Within LC-ωPBE-D3(BJ)/SMD//B3LYP-D4, Si–N bond rupture upon H<sub>3</sub>PO<sub>4</sub> attack on the silicon nitride model compound Si(NH<sub>2</sub>)<sub>3</sub>-NHSi(NH<sub>2</sub>)<sub>3</sub> in aqueous media (3 additional explicit H₂O, etchant at 1 mol L⁻¹, associative reaction path) (remark: this method missed its lab check; probably overstates the barrier, as another protonated group would leave first; ωB97M-V's Si-N barriers are far below those from measured etch rates) is found to have a ΔG‡(25 °C, largest rise from reactants or any earlier minimum) of 26.3 kJ mol⁻¹ and a log10 of the Eyring rate constant per bond (s⁻¹) at 25 °C and 1 M etchant of 8.2.

Y,F-codoped polar orthorhombic ZrO<sub>2</sub> (Pca2₁) with Y on 3.12% of cation sites and F on 1.56% of anion sites (cell relaxed to zero stress, single Zr<sub>31</sub>YO<sub>63</sub>F SQS, all units switched together via the tetragonal structure) was studied in LDA (remark: the same calculation in r2SCAN+rVV10 missed its lab check; real films switch at far lower fields), where its intrinsic coercive field from the maximum slope of the switching path, forward equals 10.3 MV/cm and its E<sub>c</sub> (intrinsic, max. path slope, backward) equals 10.3 MV/cm.

Within PBEsol on r2SCAN+rVV10 geometries, a free-standing (11-20)-cut membrane of corundum-structured Ga<sub>2</sub>O<sub>3</sub> (R-3c) comprising 6 cationic layers (planes indexed using lattice constants 5.0, 5.0, 13.4 Å, after adsorption of 2 HF on each face of the 39 Å² cell) (remark: not checked against measurements) is found to have a surface energy σ (mean of both faces, relative to the crystal and free HF at 0 K) of 0.0 J m⁻², an energy relative to the bulk β (C2/m) phase and free HF at 0 K of 17.9 meV per cation, an energy of the crystal that it was cut from relative to the bulk β (C2/m) phase of 24.7 meV per cation and an energy of adsorption on the initially bare film, per HF (negative when energetically favoured) of -1.801 eV.

Within HSE06, Re2P (Pnma) (r2SCAN structure, axes b < a < c) is found to have an areal ballistic conductance for transport normal to the (111) plane of 0.549 ×10¹⁵ S/m².

A Cl atom (bonded to 3 Mo of the surface) of reacted MoOCl4 (split into Cl3MoO (on Mo and O) and Cl (on Mo)) on Mo(110) with one threefold-site O atom per two top-layer Mo atoms (2×1 periodicity) (adsorbed at a surface density of 0.89 × 10¹⁴ per cm²) was studied in r2SCAN ΔSCF on r2SCAN+rVV10 geometries (remark: not checked against measurements; other products may be lower), where its ΔE<sub>B</sub>(Cl 2p3/2) relative to Mo-bonded Cl in MoOCl<sub>4</sub> gas with the surface's pre-adsorption work function added equals -1.82 eV, its initial-state Cl 2p3/2 chemical shift referenced to Mo-bonded Cl in the free MoOCl<sub>4</sub> molecule, after adding the surface's pre-adsorption work function equals 0.49 eV and its final-state contribution to the Cl 2p3/2 core-level shift relative to Cl bonded to Mo in gas-phase MoOCl<sub>4</sub>, with the work function of the adsorbate-free surface added equals -2.31 eV.

the gas-phase reaction [YCl3]2 → 2 YCl3 was studied in ωB97M(2)//PBE0-D3(BJ) (remark: not checked against measurements), where its enthalpy of dissociation at 298 K equals 215.5 kJ mol⁻¹.

The reaction [C4H12NSi]* + Ru(tmm)(CO)3 → [C4H12NSi]Ru(tmm)(CO)2* + CO (Ru(tmm)(CO)3 = tricarbonyl(trimethylenemethane)ruthenium) at a full inhibitor layer of bis(dimethylamino)dimethylsilane (bound by SiMe2(NMe2)2 + H* → SiC4H12N* + C2H7N; 3.1 per nm²), less one molecule per cell, on amorphous Ta<sub>2</sub>O<sub>5</sub> with 4.7×10¹⁴ OH/cm² (in-plane cell area 1.27 nm²) was studied in r2SCAN+rVV10 (remark: not checked against measurements; an unconfirmed saddle; one patch of a glass that a learned potential made; the slab has a lower form), where its apparent activation energy relative to the separated reactants equals 1.43 eV and its transition-state energy relative to the adsorbed state equals 1.96 eV.

The (Si<sub>Hf</sub> + N<sub>i</sub>) complex in monoclinic HfO<sub>2</sub> (#14) (charge 0, spin 1/2, about C1 symmetry, nucleus: Hf with 7 O at 2.00 to 2.19 Å, 3.07 Å from the atom with the most spin) was studied in DD-PBE0 on HSE06 geometries (remark: this charge is never the stable one), where its N↑ − N↓ in the atom's Voronoi cell equals 0.009 electrons.